DFT results

Calculations on an In atom (neighbours O at 2.12, 2.13, 2.27 and 2.28 Å; nearest metal Ga at 3.02 Å; 3.41 Å from the defect) with the most spin in its sphere at an O vacancy holding one H (charge 0; as H on metal; the missing O was bonded to 2 In and 1 Ga; nearest metals Ga at 1.7 Å, In at 2.7 Å, Zn at 3.3 Å, Ga at 3.3 Å and In at 3.4 Å) in a-InGaZnO₄ at a low density of 4.75 g/cm³ with HSE06 on r2SCAN geometries (remark: a learned potential made the glass) yield a net s spin on the atom (in its PAW sphere) of 0.254 electrons, a net p spin on the atom (in its PAW sphere) of 0.099 electrons and a net d spin on the atom (in its PAW sphere) of 0.001 electrons.
Calculations on a Ca_In center in InP (net charge -1 per defect, number density 1 x 10^20/cm^3, scattering by free charge carriers excluded) with r2SCAN + T-matrix and Boltzmann transport (remark: this method missed its lab check on dopants that give free carriers; the defect's scattering is probably a little low) yield a lattice thermal conductivity at 300 K (free paths limited by boundaries to 20 nm) of 3.78 W/(m K), a lattice thermal conductivity at 300 K (free paths limited by boundaries to 100 nm) of 7.84 W/(m K) and a lattice thermal conductivity at 300 K (free paths limited by boundaries to 1000 nm) of 13.6 W/(m K).
Calculations on the etch step *Nb + *Br → NbBr(g) (the Nb is an adatom, and takes Br from the terrace) on Nb(110) with a terrace Br coverage of 0.8 nm⁻² (surface unit cell of 1.23 nm²) with r2SCAN+rVV10 (remark: not checked against measurements; the open-shell product is less sure) yield a reaction energy (to the separated products) of 5.97 eV and a desorption energy of the gaseous product of 5.77 eV.
Calculations on the reaction Ru(C6H6)(chd)* → Ru(cyclo[CCHCHCHCHCH])(chd)* + H* on Ru(0001) precovered with 7.5 H per nm² (1.59 nm² cell, chd: 1,3-cyclohexadiene) with harmonic transition-state theory on r2SCAN+rVV10//rev-vdW-DF2 (remark: the same calculation in rev-vdW-DF2 missed its lab check on clean surfaces' barriers; may be too fast, as any rise to the separated fragments isn't counted) yield a log10 of the forward rate constant in s⁻¹ (200 °C) of 4.8, a log10 of the forward rate constant in s⁻¹ (300 °C) of 6.3 and a log10 of the forward rate constant in s⁻¹ (400 °C) of 7.4.